## zinc metasilicate ilmenite, Se replacing Zn, site fraction 1/8
SCAN+rVV10 results
remark: doubtful: it includes the strain energy of another functional's geometry
ΔE_sub: 5.97 eV